DFT results

WC run on ZrFe2OsB2 [Cmmm, #65] (remark: doubtful: it includes the strain energy of another functional's geometry) finished: mixing energy relative to ZrFe3B2 and ZrOs3B2 in the P6/mmm structure = -8.328 meV atom⁻¹